According to G0W0@ωB97X-D3(BJ)//ωB97X-D3(BJ), gaseous Sc(tBu)Cl2 (name: (tert-butyl)dichloroscandium) (remark: not checked against measurements) has a binding energy of occupied level 1 counted down from the HOMO, degenerate levels counted once of 8.6 eV, a binding energy of occupied level 2 counted down from the HOMO, degenerate levels counted once of 11.4 eV, a binding energy of occupied level 3 counted down from the HOMO, degenerate levels counted once of 11.6 eV, a binding energy of occupied level 4 counted down from the HOMO, degenerate levels counted once of 12.0 eV, a binding energy of occupied level 5 counted down from the HOMO, degenerate levels counted once of 12.4 eV and a binding energy of occupied level 6 counted down from the HOMO, degenerate levels counted once of 12.5 eV.

At the G0W0@ωB97X-D3(BJ)//ωB97X-D3(BJ) level, gaseous Pt(MeCp)Me3 (name: trimethyl(methylcyclopentadienyl)platinum) (remark: not checked against measurements) shows a binding energy of occupied level 1 counted down from the HOMO, degenerate levels counted once of 8.0 eV, a binding energy of occupied level 2 counted down from the HOMO, degenerate levels counted once of 9.2 eV, a binding energy of occupied level 3 counted down from the HOMO, degenerate levels counted once of 9.8 eV, a binding energy of occupied level 4 counted down from the HOMO, degenerate levels counted once of 10.4 eV, a binding energy of occupied level 5 counted down from the HOMO, degenerate levels counted once of 11.8 eV and a binding energy of occupied level 6 counted down from the HOMO, degenerate levels counted once of 12.8 eV.

At the G0W0@ωB97X-D3(BJ)//ωB97X-D3(BJ) level, gaseous Ta(NtBu)(OH)2 (name: (tert-butylimido)dihydroxotantalum) (remark: not checked against measurements) shows a binding energy of occupied level 1 counted down from the HOMO, degenerate levels counted once of 7.4 eV, a binding energy of occupied level 2 counted down from the HOMO, degenerate levels counted once of 9.0 eV, a binding energy of occupied level 3 counted down from the HOMO, degenerate levels counted once of 9.2 eV, a binding energy of occupied level 4 counted down from the HOMO, degenerate levels counted once of 11.8 eV, a binding energy of occupied level 5 counted down from the HOMO, degenerate levels counted once of 12.0 eV and a binding energy of occupied level 6 counted down from the HOMO, degenerate levels counted once of 12.1 eV.

At the G0W0@ωB97X-D3(BJ)//ωB97X-D3(BJ) level, gaseous SiF3(NHtBu) (name: (tert-butylamino)trifluorosilane) shows a binding energy of occupied level 1 counted down from the HOMO, degenerate levels counted once of 10.1 eV, a binding energy of occupied level 2 counted down from the HOMO, degenerate levels counted once of 12.3 eV, a binding energy of occupied level 3 counted down from the HOMO, degenerate levels counted once of 12.7 eV, a binding energy of occupied level 4 counted down from the HOMO, degenerate levels counted once of 13.4 eV, a binding energy of occupied level 5 counted down from the HOMO, degenerate levels counted once of 13.6 eV and a binding energy of occupied level 6 counted down from the HOMO, degenerate levels counted once of 14.0 eV.

According to G0W0@ωB97X-D3(BJ)//ωB97X-D3(BJ), gaseous Ge(O)H2 (name: dihydridooxogermanium) has a binding energy of occupied level 1 counted down from the HOMO, degenerate levels counted once of 10.4 eV, a binding energy of occupied level 2 counted down from the HOMO, degenerate levels counted once of 11.1 eV, a binding energy of occupied level 3 counted down from the HOMO, degenerate levels counted once of 12.4 eV, a binding energy of occupied level 4 counted down from the HOMO, degenerate levels counted once of 14.0 eV and a binding energy of occupied level 5 counted down from the HOMO, degenerate levels counted once of 18.4 eV.

According to G0W0@ωB97X-D3(BJ)//ωB97X-D3(BJ), gaseous ReBr2 (name: rhenium dibromide) (remark: not checked against measurements) has a binding energy of occupied level 1 counted down from the HOMO, degenerate levels counted once of 9.1 eV, a binding energy of occupied level 2 counted down from the HOMO, degenerate levels counted once of 10.7 eV, a binding energy of occupied level 3 counted down from the HOMO, degenerate levels counted once of 10.8 eV, a binding energy of occupied level 4 counted down from the HOMO, degenerate levels counted once of 11.1 eV, a binding energy of occupied level 5 counted down from the HOMO, degenerate levels counted once of 11.4 eV and a binding energy of occupied level 6 counted down from the HOMO, degenerate levels counted once of 11.5 eV.

According to G0W0@ωB97X-D3(BJ)//ωB97X-D3(BJ), gaseous Mg(NEt2)(OH) (name: (diethylamido)(hydroxo)magnesium) has a binding energy of occupied level 1 counted down from the HOMO, degenerate levels counted once of 7.7 eV.

At the G0W0@ωB97X-D3(BJ)//ωB97X-D3(BJ) level, gaseous SeMe(NHMe) (name: methyl(methylamido)selenium) shows a binding energy of occupied level 1 counted down from the HOMO, degenerate levels counted once of 8.5 eV, a binding energy of occupied level 2 counted down from the HOMO, degenerate levels counted once of 9.4 eV, a binding energy of occupied level 3 counted down from the HOMO, degenerate levels counted once of 11.4 eV, a binding energy of occupied level 4 counted down from the HOMO, degenerate levels counted once of 13.2 eV, a binding energy of occupied level 5 counted down from the HOMO, degenerate levels counted once of 14.4 eV and a binding energy of occupied level 6 counted down from the HOMO, degenerate levels counted once of 14.5 eV.

At the G0W0@ωB97X-D3(BJ)//ωB97X-D3(BJ) level, gaseous RuBr(CO)4 (name: bromotetracarbonylruthenium) (remark: not checked against measurements) shows a binding energy of occupied level 1 counted down from the HOMO, degenerate levels counted once of 7.8 eV, a binding energy of occupied level 2 counted down from the HOMO, degenerate levels counted once of 9.2 eV, a binding energy of occupied level 3 counted down from the HOMO, degenerate levels counted once of 9.3 eV, a binding energy of occupied level 4 counted down from the HOMO, degenerate levels counted once of 9.5 eV, a binding energy of occupied level 5 counted down from the HOMO, degenerate levels counted once of 10.4 eV and a binding energy of occupied level 6 counted down from the HOMO, degenerate levels counted once of 10.4 eV.

According to G0W0@ωB97X-D3(BJ)//ωB97X-D3(BJ), gaseous ReO2H (name: hydridodioxorhenium) (remark: not checked against measurements; a ground state's spin is unsure) has a binding energy of occupied level 1 counted down from the HOMO, degenerate levels counted once of 10.1 eV, a binding energy of occupied level 2 counted down from the HOMO, degenerate levels counted once of 11.1 eV, a binding energy of occupied level 3 counted down from the HOMO, degenerate levels counted once of 12.2 eV, a binding energy of occupied level 4 counted down from the HOMO, degenerate levels counted once of 12.3 eV, a binding energy of occupied level 5 counted down from the HOMO, degenerate levels counted once of 12.5 eV and a binding energy of occupied level 6 counted down from the HOMO, degenerate levels counted once of 12.9 eV.

At the G0W0@ωB97X-D3(BJ)//ωB97X-D3(BJ) level, gaseous Sn(NH2)4 (name: tetraamidotin) shows a binding energy of occupied level 1 counted down from the HOMO, degenerate levels counted once of 9.4 eV.

At the G0W0@ωB97X-D3(BJ)//ωB97X-D3(BJ) level, gaseous SiMe2(iBu) (name: isobutyldimethylsilicon) (remark: not checked against measurements) shows a binding energy of occupied level 1 counted down from the HOMO, degenerate levels counted once of 7.4 eV, a binding energy of occupied level 2 counted down from the HOMO, degenerate levels counted once of 10.3 eV, a binding energy of occupied level 3 counted down from the HOMO, degenerate levels counted once of 10.9 eV, a binding energy of occupied level 4 counted down from the HOMO, degenerate levels counted once of 11.8 eV, a binding energy of occupied level 5 counted down from the HOMO, degenerate levels counted once of 11.8 eV and a binding energy of occupied level 6 counted down from the HOMO, degenerate levels counted once of 12.4 eV.

At the G0W0@ωB97X-D3(BJ)//ωB97X-D3(BJ) level, gaseous Mo(C4H6)(CO)2 (name: (butadiene)dicarbonylmolybdenum) (remark: not checked against measurements) shows a binding energy of occupied level 1 counted down from the HOMO, degenerate levels counted once of 7.3 eV, a binding energy of occupied level 2 counted down from the HOMO, degenerate levels counted once of 7.5 eV, a binding energy of occupied level 3 counted down from the HOMO, degenerate levels counted once of 8.3 eV, a binding energy of occupied level 4 counted down from the HOMO, degenerate levels counted once of 10.1 eV, a binding energy of occupied level 5 counted down from the HOMO, degenerate levels counted once of 11.7 eV and a binding energy of occupied level 6 counted down from the HOMO, degenerate levels counted once of 13.2 eV.

According to G0W0@ωB97X-D3(BJ)//ωB97X-D3(BJ), gaseous ZnMe2(PH3) (name: dimethyl(phosphine)zinc) has a binding energy of occupied level 1 counted down from the HOMO, degenerate levels counted once of 9.1 eV.

According to G0W0@ωB97X-D3(BJ)//ωB97X-D3(BJ), gaseous Al(SiMe3)Cl2 (name: dichloro(trimethylsilyl)aluminium) has a binding energy of occupied level 1 counted down from the HOMO, degenerate levels counted once of 9.7 eV.

At the G0W0@ωB97X-D3(BJ)//ωB97X-D3(BJ) level, gaseous ZrCpBr3 (name: tribromo(cyclopentadienyl)zirconium) (remark: not checked against measurements) shows a binding energy of occupied level 1 counted down from the HOMO, degenerate levels counted once of 9.6 eV, a binding energy of occupied level 2 counted down from the HOMO, degenerate levels counted once of 10.2 eV, a binding energy of occupied level 3 counted down from the HOMO, degenerate levels counted once of 10.9 eV, a binding energy of occupied level 4 counted down from the HOMO, degenerate levels counted once of 11.1 eV, a binding energy of occupied level 5 counted down from the HOMO, degenerate levels counted once of 11.3 eV and a binding energy of occupied level 6 counted down from the HOMO, degenerate levels counted once of 11.6 eV.